Simulation summary

formula; space group; case; functional; remark; result
In-Ga-Zn oxide (amorphous, 10:1:1 metal atomic ratio); -; "In atom (bonded to 4 O; to 5 O without the defect; 2.34 Å from the defect) at an O vacancy (charge +2; the missing O was bonded to 3 In and 1 Ga; nearest metals Ga at 2.2 Å, In at 2.3 Å, In at 2.8 Å and Ga at 3.9 Å)"; HSE06 on r2SCAN geometries; "such values missed their lab check, which had only other elements; a learned potential made the glass; includes a lasting rearrangement of the glass"; C_Q (e²qQ/h) of ¹¹⁵In -185 MHz
hexagonal gallium nitride; -; complex of a substitutional Sc impurity at the Ga site and a substitutional Mn impurity at the Ga site (Sc_Ga–Mn_Ga), charge +2, spin 1, about Cs symmetry, nucleus: Ga with 4 N at 1.92 to 2.06 Å, 3.27 Å from the atom with the most spin, mean of 2 alike; HSE06; the isotropic part lacks core polarization; "A_iso(⁶⁹Ga) 26.9 MHz; ⁶⁹Ga anisotropic hyperfine parameter b (A∥ = a + 2b) 1.48 MHz"
amorphous In-Zn oxide (In:Zn = 1:5); -; "O atom (bonded to 4 Zn; 3.09 Å from the defect) at interstitial H (charge -1; as H on metal; nearest metals Zn at 1.6 Å, Zn at 1.7 Å, Zn at 2.9 Å, Zn at 3.2 Å and Zn at 3.2 Å)"; HSE06 on r2SCAN geometries; "such values missed their lab check; a learned potential made the glass; usually not the lowest form at this charge; includes a lasting rearrangement of the glass"; C_Q(¹⁷O) 2.91 MHz
yttrium interstitial in amorphous Hf41Si11N48; -; initial guess: largest voids, structure relaxed, mean across sites; PBEsol on r2SCAN geometries; "the same calculation in r2SCAN missed its lab check; a learned potential made the glass; some hops end in hardly any well; single hops understate the barrier to diffusion"; "smallest single-jump activation barrier 1.28 eV; solution energy at the transition state of the lowest-barrier hop (bulk Y reference) 0.69 eV"
initially clean TiN(100) with 5.6 O atoms added per nm²; -; recoil ejection of TiO2 from the surface, single trajectory, E_recoil = 16.89 eV, TiO2 with its bridging ligands kicked collectively along the outward normal, 2 Ti–N + 2 O–Ti bonds to the surface, Ti depth 1.04 Å below the top atom, cell area 0.71 nm², 0 K; r2SCAN molecular dynamics; -; "change in potential energy ΔU at t = 92.36 fs 11.94 eV; change in potential energy ΔU at t = 117.52 fs 13.37 eV"
4H-silicon carbide; -; complex of a substitutional S impurity at the C site and a substitutional B impurity at the C site (S_C–B_C), 4H polytype, charge 0, spin 1/2, on the hexagonal site of C and the quasi-cubic site of C, about C1 symmetry, nucleus: C with 4 Si at 1.84 to 1.90 Å, 1.84 Å from the atom with the most spin; DD-PBE0 on HSE06 geometries; probably depends on the cell's size; spin density integrated over the atom's Voronoi cell 0.025 electrons
SiH3Cl* → SiH2Cl* + H* on the Si-terminated NbSi2(10-12) surface with 7.8 CH3/nm² preadsorbed; -; supercell area of 1.53 nm²; rev-vdW-DF2; "the surface itself rearranges; the layer rearranges into a higher form than its reference, and a lower one may exist; may include a further rebuilding of the surface"; "silicon-hydrogen distance in the activated complex (bond being broken) 2.18 Å; abs(ν_imag) at the TS, rigid slab 330 cm^-1; q_Bader(ads) at the TS -0.75 e; ZPE(TS) − ZPE(reactant state) -0.05 eV"
the second intermediate in the aqueous cleavage of the Si-O bond of Si(OH)3-OH by H3PO4; -; "4 further explicit waters, etchant at 1 mol/L, associative path; at this point: adduct"; B3LYP-D4/C-PCM; -; interatomic distance r(Si-O) for the bond to the departing group 1.724 Å
ferroelectric LiTaO3; R3c; Pt on Ta's site; DD-RSH-CAM; "spin-orbit coupling matters here, and is left out; less sure for a partly filled d or f shell"; "charge-state transition level (2-/1-) referenced to the VBM 4.78 eV; charge-state transition level (2-/1-) under the CBM 1.76 eV; charge-state transition level (3-/2-) referenced to the VBM 5.09 eV; charge-state transition level (3-/2-) under the CBM 1.45 eV"
In-Ga-Zn oxide (amorphous, 1:1:2 metal atomic ratio); -; O atom (of those within 4 Å) whose 1s level changes most at an O vacancy (charge +2); r2SCAN with half a core hole; "such values missed their lab check; a learned potential made the glass; some sites aren't minima in HSE06; most sites include a lasting rearrangement of the glass"; "1σ spread of the O K-edge absorption centroid over 35 sites 0.31 eV; mean O K-edge absorption centroid energy of the 3 O atoms bonded to 1 Ga and 2 Zn (window 528–548 eV, broadening 1 eV, energy scale calibrated to the measured peak of ZnO) 538.94 eV; mean O K-edge absorption centroid energy of the 5 O atoms bonded to 1 Ga and 3 Zn (window 528–548 eV, broadening 1 eV, energy scale calibrated to the measured peak of ZnO) 538.86 eV; mean O K-edge absorption centroid energy of the 3 O atoms bonded to 2 In and 2 Zn (window 528–548 eV, broadening 1 eV, energy scale calibrated to the measured peak of ZnO) 538.38 eV; centroid of the O K-edge X-ray absorption spectrum between 528 and 548 eV, broadened by 1 eV, aligned to the experimental peak of ZnO and averaged over the 3 sites where O is coordinated by 1 In, 1 Ga and 1 Zn 538.80 eV; centroid of the O K-edge X-ray absorption spectrum between 528 and 548 eV, broadened by 1 eV, aligned to the experimental peak of ZnO and averaged over the 5 sites where O is coordinated by 1 In, 1 Ga and 2 Zn 538.74 eV"
amorphous SiBCN (hydrogen content 8 at.%, cell composition Si28B24N54C8H10); -; one NO molecule, most stable location in one simulation box, center-to-nearest-atom distance in undisturbed glass: 2.88 Å, shortest N···N contact: 2.73 Å; r2SCAN+rVV10; "not checked against measurements; the glass is a bond-switching model; bonds of the glass change; the search can miss sites where the gas takes an electron or reacts; for the intact gas, which may also react with the glass; counted from a lower form of the glass"; "E_sol (vs. free gas, < 0 if bound) -0.51 eV; change in zero-point energy on dissolution 0.03 eV"
bixbyite indium oxide; -; substitutional B impurity at the In site (B_In), C2-symmetry indium site, net defect charge +2, boron relaxes away from the substitutional position; HSE06; -; "smallest eigenvalue of the on-site force-constant matrix of B 20.3 eV/Å²; on-site IFC of B (intermediate axis) 28.5 eV/Å²; on-site spring constant k_max of boron in the direction of greatest stiffness 32.9 eV/Å²"
O vacancy close to the o-HfO2(100)/a-Al2O3 heterointerface; -; 0.8 Å into the orthorhombic HfO2 from interface 1, at a site bonded to 1 Al + 2 Hf, Fermi level at the VBM of orthorhombic HfO2, against O2 molecules; HSE06; "one site in one model; not checked against measurements"; "formation energy of the +2 charge state -2.73 eV; formation energy of the +1 charge state 1.79 eV; formation energy of the 0 charge state 6.44 eV; formation energy of the -1 charge state 11.95 eV; formation energy of the -2 charge state 17.52 eV"
an O vacancy near the interface of amorphous Al2O3 on amorphous SiO2; -; 0.5 Å into the amorphous SiO2 from interface 1; r2SCAN; "one site in one model; a metastable level in HSE06; includes a wider rearrangement of the stack; the same calculation in HSE06 missed its lab check"; ε(+2/+1) − E_VBM, a-Al2O3 2.43 eV
In-Ga-Zn oxide (amorphous, 1:2:1 metal atomic ratio); -; "Zn atom (with a share of the trapped electrons; neighbours O at 1.94, 2.09 and 2.33 Å; nearest metal Ga at 2.49 Å; 1.63 Å from the defect) at an O vacancy (charge 0; the missing O was bonded to 2 Ga and 1 Zn; nearest metals Zn at 1.6 Å, Ga at 1.7 Å, Ga at 2.3 Å, Ga at 2.8 Å and Zn at 3.7 Å)"; r2SCAN; a learned potential made the glass; change in s-orbital occupation in the atomic sphere relative to the same atom in the defect-free structure 0.04
amorphous gallium zinc oxide with an atomic Ga:Zn ratio of 1:1; -; Ga atom (bonded to 4 O at 1.79 to 1.94 Å), quenched, defect-free, sample ID 6; r2SCAN with semicore states; "such values missed their lab check; a learned potential made the glass"; ⁷¹Ga quadrupole coupling constant (C_Q) 18.8 MHz